{"compound": "lithium manganese iridium oxide (Li₂MnIrO₆)", "space_group": "C2", "method": "r²SCAN+U", "spacing between the uppermost valence band and the next one of like spin [eV]": 0.29}
{"compound": "pyrochlore Ni₂Hg₂OF₆", "method": "r²SCAN+U", "spacing between the uppermost valence band and the next one of like spin [eV]": 0.06}
{"compound": "thallium calcium iron chloride (TlCaFeCl₅)", "space_group": "C2/c", "method": "r²SCAN+U+rVV10", "spacing between the uppermost valence band and the next one of like spin [eV]": 0.71}
{"compound": "sodium cerium telluride (NaCe₅Te₈)", "space_group": "I4̄", "method": "r²SCAN+rVV10", "spacing between the uppermost valence band and the next one of like spin [eV]": 0.00, "energy spacing ΔE between the α- and β-spin valence-band tops [eV]": 0.03}